{"compound": "BaWC2", "space_group": "I4/mmm", "method": "r2SCAN+rVV10", "net magnetization [μB per atom]": 0.00}